DFT results

crystal  space group  case  method  remark  result
magnesium monoxide (MgO)  -  Na–Na complex (Na$_{Mg}$–Na$_{Mg}$), spin-1/2 center with charge -1 and roughly C_2v symmetry  r2SCAN on HSE06 geometries  HSE06, which gave the structure, may spread the hole too far  net spin on all the Mg atoms -0.02 electrons; net spin on all the Na atoms 0.00 electrons; net spin on all the O atoms 1.02 electrons
adsorbate-free Ag(111) surface  -  ordered monolayer of the sulfonic acid C10H5F17O3S (R-SO3H → RSO3* + ½ H2, R = 1H,1H,2H,2H-perfluorodecyl), coverage 2.32 molecules nm⁻², 1 per surface cell  BEEF-vdW on rev-vdW-DF2 geometries  this kind of calculation missed its lab check; such changes were mostly too negative  change in work function on coating 0.99 eV
V_N–H complex near the Si$_3$N$_4$/polar Al$_{0.25}$Ga$_{0.75}$N interface  -  1.2 Å into a-Si$_3$N$_4$ from interface 1, where Si$_3$N$_4$ meets the metal-polar (0001) face of Al$_{0.25}$Ga$_{0.75}$N  HSE06  one site in one model; a metastable level; this method missed its lab check  transition level above valence band of Al0.25Ga0.75N (+1/0) 2.05 eV
As on Ga's site near the interface of Al2O3 on As-terminated GaAs(001)  -  2.5 Å into the GaAs from interface 2, the lower As-terminated (001) face of GaAs against Al2O3, at a site bonded to 4 As  HSE06  one site in one model; this method missed its lab check  effective correlation energy U (charge +1) 0.00 eV
reaction Ti(CH3)Cl3* → Ti(CH2)Cl3* + H* on Al-terminated γ-TiAl(110) precovered with 8.8 H per nm²  -  surface cell area 1.37 nm²  rev-vdW-DF2  this method missed its lab check on clean surfaces' barriers  activation barrier from the adsorbed reactant 1.29 eV; energy of the transition state relative to the gas-phase reactant -1.13 eV; energy of the transition state less that on the clean surface, both relative to the gas -0.19 eV
elemental silicon (Si)  -  interstitial Al (Al$_{i}$), q = +1  PBEsol (partly with r2SCAN force constants) + T-matrix  not checked against measurements; from a small supercell, whose images affect the defect strongly  lowest resonant phonon-scattering frequency (sharp or broad, from the scattering phase shifts) 6.8 THz
non-crystalline In–Ga–Zn oxide with [In]:[Ga]:[Zn] = 5:1:6  -  O atom (neighbours Zn at 1.98 Å (which has 4 O), In at 2.03 Å (6 O), In at 2.06 Å (5 O)), pristine, quenched model 5  r²SCAN  not checked against measurements; a learned potential made the glass  initial-state O 1s binding-energy shift (relative to its element's mean in the defect-free film) -0.60 eV
atomic boron adsorbed on the silicon-terminated (10$\bar{1}$2) surface of NbSi$_2$  -  1.0 × 10¹⁴ B atoms/cm², lowest-energy position  rev-vdW-DF2  -  vibrational frequency of B in the fixed host (lowest of three modes) 374 cm⁻¹; vibrational frequency of B in the fixed host (middle of three modes) 550 cm⁻¹; vibrational frequency of B in the fixed host (highest of three modes) 642 cm⁻¹
adsorbate-free Co(0001) surface  -  ordered monolayer of the thiol C18H38S (R-SH → RS* + ½ H2, R = octadecyl), coverage 3.81 molecules nm⁻², 1 per surface cell  BEEF-vdW on rev-vdW-DF2 geometries  not checked against measurements  reaction energy per molecule (from the uncoated surface and the gas, negative if favourable) -2.31 eV; work function of the uncoated surface 5.13 eV
splitting of an acac ligand from adsorbed Rh(acac)3, giving adsorbed Rh(acac)2 and co-adsorbed acac, on the rhodium (211) surface precovered with 5.6 NH per square nanometre  -  1.78 nm² cell, acac: acetylacetonate  RPBE//rev-vdW-DF2  any barrier to entering the layer is left out; DFT didn't follow the whole path  energy of the transition state relative to the gas-phase reactant 2.98 eV
CH$_3$CH$_2$I on Mo(110) at an initial Cp coverage of 2.3 nm⁻²  -  surface cell area 1.75 nm²  RPBE//rev-vdW-DF2  the same calculation in rev-vdW-DF2 missed its lab check on clean surfaces; the clean surface's cell may differ in width  change in adsorption energy from the clean surface (positive if weaker) 0.34 eV
GaF$_3$(01$\bar{1}$2) at its fivefold site  -  reaction Ga* + 3 F* + 2 C2H6(g) → Ga vacancy + GaF(C2H5)2(g) + 2 HF(g) at a top Ga atom (originally bonded to 5 F), 2.01 nm² surface cell  r2SCAN+rVV10  this method missed its lab check on which materials etch  overall reaction energy per atom removed 6.51 eV
WSi2  I4/mmm  Ga migration by the interstitial mechanism  r²SCAN  not checked against measurements; a lower, disordered structure isn't counted  migration barrier (within the (001) plane) 0.48 eV; migration barrier (in all three dimensions) 2.96 eV
amorphous GaZnO_x (Ga/Zn = 2/1)  -  O atom (bonded to 1 Ga and 2 Zn; 3.40 Å from the defect) at an O vacancy with one H 2.6 Å away (charge -1; as H on metal; the missing O was bonded to 3 Ga; the metals nearest to the vacant site are Ga at 1.4 Å, Ga at 1.6 Å, Ga at 2.2 Å, Ga at 3.4 Å and Zn at 3.4 Å)  r²SCAN  such values missed their lab check; a learned potential made the glass; metals trap two of the electrons  quadrupole coupling C_Q of ¹⁷O -3.92 MHz; field-gradient asymmetry η 0.80
Ta  Im-3m  Be migration by the interstitial mechanism  PBEsol on r2SCAN geometries  not checked against measurements  solution energy at the highest saddle (against bulk Be) 2.98 eV
one Ne atom on freestanding graphene bearing a divacancy whose 4 pore-rim carbon atoms have been exchanged for N  -  -  transition-state theory on HSE06-D3(BJ) on r2SCAN+rVV10 geometries  not checked against measurements; rough, by a factor of ten or more; no tunnelling  log10 of the rate of crossing the barrier through the sheet in s⁻¹ (per opening, from the gas at 1 bar, 25 °C) -51.2; log10 of the rate of crossing the barrier through the sheet in s⁻¹ (per opening, from the gas at 1 bar, 400 °C) -19.4